{"compound": "orthorhombic Hf3TeSe", "space_group": "Cmcm, No. 63", "method": "LDA", "remark": "doubtful: it includes the strain energy of another functional's geometry", "energy of mixing from Hf3Te2 and Hf3Se2 in the I4/mmm structure [meV/atom]": 11.82}